rhombohedral Li4HoEr3S8 (R-3m) / DFT-r2SCAN / energy separation between the two highest valence bands 0.03 eV
rhombohedral GaTe (gallium(II) telluride) (R3m) / r2SCAN+rVV10 / energy separation between the two highest valence bands 0.99 eV
Cs3AgMg2Cl8 (P-3m1) / r2SCAN+rVV10 / energy separation between the two highest valence bands 0.00 eV
Ca5SiO4(PO4)2 (P212121) / DFT-r2SCAN / energy separation between the two highest valence bands 0.00 eV
tetragonal Cs3Ag2I2Br3 (I4/mmm) / r2SCAN+rVV10 / energy separation between the two highest valence bands 0.00 eV
orthorhombic LuGaO3 / DFT-r2SCAN / energy separation between the two highest valence bands 0.00 eV
orthorhombic Ca2PdO3 (Immm) / DFT-r2SCAN / energy separation between the two highest valence bands 0.35 eV
monoclinic C4H10ClNO3 (P2_1) / r2SCAN+rVV10 / energy separation between the two highest valence bands 0.00 eV
monoclinic C8H15B9O2Ru (P2_1) / r2SCAN+rVV10 / energy separation between the two highest valence bands 0.00 eV
monoclinic TmO(OH) / DFT-r2SCAN / energy separation between the two highest valence bands 0.40 eV
KAl(CO3)(OH)2 (Cmcm) / DFT-r2SCAN / energy separation between the two highest valence bands 0.08 eV
trigonal RbLiPdCl6 (P312) / r2SCAN+rVV10 / energy separation between the two highest valence bands 0.00 eV
orthorhombic Y2Zr2S7 (Imm2) / DFT-r2SCAN / energy separation between the two highest valence bands 0.31 eV
monoclinic PbBiF7 (P2_1) / DFT-r2SCAN / energy separation between the two highest valence bands 1.32 eV
trigonal Ba6N3IBr2 (P-3m1) / r2SCAN+rVV10 / energy separation between the two highest valence bands 0.00 eV
rhombohedral Ca2HgUS6 (R3) / r2SCAN+rVV10 / energy separation between the two highest valence bands 0.00 eV
monoclinic Sr2ZnPoO6 (C2/m) / DFT-r2SCAN / energy separation between the two highest valence bands 0.11 eV
tetragonal BiPaSi2O8 (I-4m2) / DFT-r2SCAN / energy separation between the two highest valence bands 1.28 eV
tetragonal RbPbI2F (P4/mmm) / r2SCAN+rVV10 / energy separation between the two highest valence bands 1.52 eV
monoclinic Pb2Cd(BO3)2 (C2/m) / DFT-r2SCAN / energy separation between the two highest valence bands 0.13 eV
monoclinic Cs2ZnTeS (P2_1/m) / r2SCAN+rVV10 / energy separation between the two highest valence bands 0.02 eV
monoclinic Ba5Sb8S17 (C2/c) / r2SCAN+rVV10 / energy separation between the two highest valence bands 0.00 eV
monoclinic C4H14N2O6P2Zn2 (P2_1/c) / r2SCAN+rVV10 / energy separation between the two highest valence bands 0.00 eV
trigonal Cs3YTa2O8 (P-3m1) / DFT-r2SCAN / energy separation between the two highest valence bands 0.00 eV